Calculated properties

hafnium tantalum phosphide (Hf3TaP) (space group Pm-3m, #221) by MACE-MPA-0 (machine-learned potential) -> arithmetic mean of the Voigt and Reuss shear moduli 31.67 GPa, Young's modulus E in the Hill approximation 88.53 GPa, elastic stiffness c11 284.2 GPa, elastic stiffness c12 74.34 GPa, elastic stiffness c44 9.86 GPa, ν_VRH 0.398
NbTi3N4 (space group Pmmm) by GFN1-xTB (tight binding) -> arithmetic mean of the Voigt and Reuss shear moduli 115.9 GPa, Young's modulus E in the Hill approximation 300.1 GPa, ν_VRH 0.294, polycrystalline longitudinal elastic wave velocity vl 7.479 km s⁻¹, transverse acoustic velocity vT in polycrystalline form 4.037 km s⁻¹, θD^el 656.4 K
Ti3TaN (space group Pm-3m) by SevenNet-0 (machine-learned potential) -> arithmetic mean of the Voigt and Reuss shear moduli 43.37 GPa, Young's modulus E in the Hill approximation 116.9 GPa, elastic stiffness c11 172.8 GPa, elastic stiffness c12 105.7 GPa, elastic stiffness c44 51.53 GPa, ν_VRH 0.348
Au2ZnSiS2Te2 (space group C2, #5) by PBEsol -> arithmetic mean of the Voigt and Reuss shear moduli 18.75 GPa, Young's modulus E in the Hill approximation 49.31 GPa, ν_VRH 0.315, polycrystalline longitudinal elastic wave velocity vl 3.258 km s⁻¹, transverse acoustic velocity vT in polycrystalline form 1.695 km s⁻¹
Ta-W-Mo compound Ta3W2Mo (space group P2/m, #10) by PET-OMat-S (machine-learned potential) -> arithmetic mean of the Voigt and Reuss shear moduli 71.65 GPa, Young's modulus E in the Hill approximation 194.7 GPa, ν_VRH 0.359, polycrystalline longitudinal elastic wave velocity vl 4.458 km s⁻¹, transverse acoustic velocity vT in polycrystalline form 2.093 km s⁻¹, θD^el 272.6 K
MgZn3STe2Se (space group Pmm2, #25) by PET-OMAD-S (machine-learned potential) -> arithmetic mean of the Voigt and Reuss shear moduli 21.52 GPa, Young's modulus E in the Hill approximation 56.68 GPa, maximum zone-centre phonon frequency ω_max of the modelled cell 291.0 cm⁻¹, ΔH_mix relative to MgZn3SSe3 (Pmm2) and MgZn3STe3 (Pmm2) 5.783 meV/atom, ν_VRH 0.317, polycrystalline longitudinal elastic wave velocity vl 4.082 km s⁻¹
RhGaBr6 (space group C2) by rVV10 -> arithmetic mean of the Voigt and Reuss shear moduli 11.68 GPa, Young's modulus E in the Hill approximation 29.88 GPa, ν_VRH 0.280
Zr-Sc-In-Al compound ZrScInAl (space group I4/mmm, #139) by PET-MAD-S 1.6 (machine-learned potential) -> arithmetic mean of the Voigt and Reuss shear moduli 46.05 GPa, Young's modulus E in the Hill approximation 116.0 GPa, maximum zone-centre phonon frequency ω_max of the modelled cell 307.4 cm⁻¹, ΔH_mix relative to Zr2InAl (P4/mmm) and Sc2InAl (P4/mmm) 22.80 meV/atom, ν_VRH 0.259, polycrystalline longitudinal elastic wave velocity vl 5.024 km s⁻¹
TiSn2S5Se (space group P3m1, #156) by MACE-MPA-0+D3(BJ) (machine-learned potential) -> arithmetic mean of the Voigt and Reuss shear moduli 22.79 GPa, Young's modulus E in the Hill approximation 56.74 GPa, elastic stiffness c11 128.8 GPa, elastic stiffness c12 40.99 GPa, elastic stiffness c13 10.42 GPa, elastic stiffness c33 33.61 GPa
Ti6Al2C (space group Fm-3m) by MACE-MPA-0 (machine-learned potential) -> arithmetic mean of the Voigt and Reuss shear moduli 53.68 GPa, Young's modulus E in the Hill approximation 143.3 GPa, elastic stiffness c11 174.0 GPa, elastic stiffness c12 130.3 GPa, elastic stiffness c44 96.37 GPa, ν_VRH 0.335
Ga3AlP3Sb (space group Amm2, #38) by PET-OMAD-S (machine-learned potential) -> arithmetic mean of the Voigt and Reuss shear moduli 37.15 GPa, Young's modulus E in the Hill approximation 94.45 GPa, ν_VRH 0.271, empirical-model Hv 5.610 GPa, polycrystalline longitudinal elastic wave velocity vl 5.294 km s⁻¹, transverse acoustic velocity vT in polycrystalline form 2.967 km s⁻¹
cadmium mercury zinc selenide (Cd5HgZn2Se8) (space group P3m1, #156) by Stillinger-Weber (force field) -> arithmetic mean of the Voigt and Reuss shear moduli 28.49 GPa, Young's modulus E in the Hill approximation 73.18 GPa, elastic stiffness c11 102.1 GPa, elastic stiffness c12 39.43 GPa, elastic stiffness c13 33.03 GPa, elastic stiffness c33 94.82 GPa
CuPt2Zn (space group I-4m2) by PET-OMat-S (machine-learned potential) -> arithmetic mean of the Voigt and Reuss shear moduli 36.57 GPa, Young's modulus E in the Hill approximation 102.5 GPa, elastic stiffness c11 199.5 GPa, elastic stiffness c12 158.0 GPa, elastic stiffness c13 157.6 GPa, elastic stiffness c33 208.8 GPa
AlSnTe3 (space group P-31m) by rVV10 -> arithmetic mean of the Voigt and Reuss shear moduli 7.98 GPa, Young's modulus E in the Hill approximation 21.79 GPa, elastic stiffness c11 72.28 GPa, elastic stiffness c12 27.81 GPa, elastic stiffness c13 10.27 GPa
Ba2Sr2Ti2Te3Se5 (space group P1, #1) by PET-OMat-S (machine-learned potential) -> arithmetic mean of the Voigt and Reuss shear moduli 10.59 GPa, Young's modulus E in the Hill approximation 27.13 GPa, maximum zone-centre phonon frequency ω_max of the modelled cell 356.8 cm⁻¹, ν_VRH 0.281, polycrystalline longitudinal elastic wave velocity vl 2.765 km s⁻¹, transverse acoustic velocity vT in polycrystalline form 1.525 km s⁻¹
Y4Ge2N (space group I4/mmm, #139) by PET-OMAD-S (machine-learned potential) -> arithmetic mean of the Voigt and Reuss shear moduli 50.28 GPa, Young's modulus E in the Hill approximation 125.9 GPa, elastic stiffness c11 186.8 GPa, elastic stiffness c12 31.92 GPa, elastic stiffness c13 41.44 GPa, elastic stiffness c33 158.6 GPa
nickel indium tin selenide (Ni3InSnSe2) (space group R-3m, #166) by PET-OMat-S (machine-learned potential) -> arithmetic mean of the Voigt and Reuss shear moduli 35.00 GPa, Young's modulus E in the Hill approximation 91.37 GPa, elastic stiffness c11 117.4 GPa, elastic stiffness c12 50.92 GPa, elastic stiffness c13 60.31 GPa, elastic stiffness c33 128.9 GPa
Sc6Bi4SeS (space group C2/m, #12) by SevenNet-l3i5 (machine-learned potential) -> arithmetic mean of the Voigt and Reuss shear moduli 30.19 GPa, Young's modulus E in the Hill approximation 78.65 GPa, maximum zone-centre phonon frequency ω_max of the modelled cell 311.2 cm⁻¹, ΔH_mix relative to Sc3Bi2Se (Immm) and Sc3Bi2S (Immm) -1.417 meV/atom, ν_VRH 0.302, polycrystalline longitudinal elastic wave velocity vl 3.927 km s⁻¹
W-Ru-Ni compound WRuNi2 (space group I-4m2, #119) by PET-OMat-S (machine-learned potential) -> arithmetic mean of the Voigt and Reuss shear moduli 100.7 GPa, Young's modulus E in the Hill approximation 266.1 GPa, elastic stiffness c11 315.4 GPa, elastic stiffness c12 200.3 GPa, elastic stiffness c13 206.8 GPa, elastic stiffness c33 375.1 GPa
Mg-Pt-Ag compound Mg2PtAg (space group P4/mmm, #123) by PET-OMAD-S (machine-learned potential) -> arithmetic mean of the Voigt and Reuss shear moduli 34.66 GPa, Young's modulus E in the Hill approximation 91.74 GPa, elastic stiffness c11 124.9 GPa, elastic stiffness c12 62.42 GPa, elastic stiffness c13 78.42 GPa, elastic stiffness c33 94.84 GPa
Na2RbRhCl6 (space group R3) by PET-OMat-S+D3(BJ) (machine-learned potential) -> arithmetic mean of the Voigt and Reuss shear moduli 8.48 GPa, Young's modulus E in the Hill approximation 21.99 GPa, elastic stiffness c11 31.99 GPa, elastic stiffness c12 15.90 GPa, elastic stiffness c13 12.94 GPa, elastic stiffness c33 20.19 GPa
Y-Sc-Hf-Ag compound YSc3Hf4Ag4 (space group Cm, #8) by PET-MAD-S 1.6 (machine-learned potential) -> arithmetic mean of the Voigt and Reuss shear moduli 29.64 GPa, Young's modulus E in the Hill approximation 79.01 GPa, maximum zone-centre phonon frequency ω_max of the modelled cell 218.8 cm⁻¹, ΔH_mix relative to ScHfAg (Cmcm) and YHfAg (Cmcm) 8.015 meV/atom, ν_VRH 0.333, polycrystalline longitudinal elastic wave velocity vl 3.650 km s⁻¹
Sr-Au-Bi compound Sr2AuBi (space group Fm-3m, #225) by PBEsol -> arithmetic mean of the Voigt and Reuss shear moduli 23.18 GPa, Young's modulus E in the Hill approximation 58.44 GPa, elastic stiffness c11 81.63 GPa, elastic stiffness c12 20.14 GPa, elastic stiffness c44 19.17 GPa
CdZn4Se3Te2 (space group Imm2, #44) by Stillinger-Weber (force field) -> arithmetic mean of the Voigt and Reuss shear moduli 28.80 GPa, Young's modulus E in the Hill approximation 75.50 GPa, ν_VRH 0.311, polycrystalline longitudinal elastic wave velocity vl 4.350 km s⁻¹, transverse acoustic velocity vT in polycrystalline form 2.280 km s⁻¹, θD^el 256.4 K
Zn3CdSb4P4 (space group P1, #1) by MACE-MPA-0 (machine-learned potential) -> arithmetic mean of the Voigt and Reuss shear moduli 15.35 GPa, Young's modulus E in the Hill approximation 39.65 GPa, maximum zone-centre phonon frequency ω_max of the modelled cell 329.7 cm⁻¹, ΔH_mix relative to CdSbP (C2) and ZnSbP (C2) 4.706 meV/atom, ν_VRH 0.292, polycrystalline longitudinal elastic wave velocity vl 3.190 km s⁻¹
rubidium potassium sodium antimonide (RbK3Na2Sb2) (space group P3m1, #156) by MACE-MPA-0 (machine-learned potential) -> arithmetic mean of the Voigt and Reuss shear moduli 8.33 GPa, Young's modulus E in the Hill approximation 20.67 GPa, elastic stiffness c11 30.24 GPa, elastic stiffness c12 11.13 GPa, elastic stiffness c13 6.21 GPa, elastic stiffness c33 17.65 GPa
Ca-Co-Ni-In compound Ca2CoNiIn4 (space group Amm2, #38) by MACE-MPA-0 (machine-learned potential) -> arithmetic mean of the Voigt and Reuss shear moduli 31.01 GPa, Young's modulus E in the Hill approximation 77.38 GPa, ν_VRH 0.248, polycrystalline longitudinal elastic wave velocity vl 3.859 km s⁻¹, transverse acoustic velocity vT in polycrystalline form 2.235 km s⁻¹, θD^el 263.7 K
magnesium cadmium oxide (MgCd4O5) (space group I-4, #82) by PET-OMAD-S+D3(BJ) (machine-learned potential) -> arithmetic mean of the Voigt and Reuss shear moduli 18.96 GPa, Young's modulus E in the Hill approximation 53.84 GPa, elastic stiffness c11 130.6 GPa, elastic stiffness c12 97.53 GPa, elastic stiffness c13 105.7 GPa, elastic stiffness c33 125.4 GPa
titanium iron nickel silicide (TiFeNiSi2) (space group I-4m2, #119) by MACE-MPA-0 (machine-learned potential) -> arithmetic mean of the Voigt and Reuss shear moduli 80.10 GPa, Young's modulus E in the Hill approximation 209.2 GPa, elastic stiffness c11 244.0 GPa, elastic stiffness c12 140.6 GPa, elastic stiffness c13 141.9 GPa, elastic stiffness c33 284.3 GPa
calcium magnesium selenide (CaMg2Se3) (space group P-3m1, #164) by MACE-MPA-0+D3(BJ) (machine-learned potential) -> arithmetic mean of the Voigt and Reuss shear moduli 41.91 GPa, Young's modulus E in the Hill approximation 102.8 GPa, elastic stiffness c11 115.5 GPa, elastic stiffness c12 35.10 GPa, elastic stiffness c13 36.76 GPa, elastic stiffness c33 116.0 GPa
strontium lead chloride (SrPbCl4) (space group R-3m, #166), 1/1 superlattice by LDA -> arithmetic mean of the Voigt and Reuss shear moduli 14.90 GPa, Young's modulus E in the Hill approximation 40.57 GPa, ν_VRH 0.361, polycrystalline longitudinal elastic wave velocity vl 3.890 km s⁻¹, transverse acoustic velocity vT in polycrystalline form 1.814 km s⁻¹, θD^el 203.5 K
Nb-Mo-V compound Nb3MoV8 (space group P-4m2, #115) by PET-OMat-S (machine-learned potential) -> arithmetic mean of the Voigt and Reuss shear moduli 55.41 GPa, Young's modulus E in the Hill approximation 150.9 GPa, maximum zone-centre phonon frequency ω_max of the modelled cell 371.2 cm⁻¹, ΔH_mix relative to NbV2 (Fd-3m) and MoV2 (Fd-3m) -15.84 meV/atom, ν_VRH 0.361, polycrystalline longitudinal elastic wave velocity vl 5.960 km s⁻¹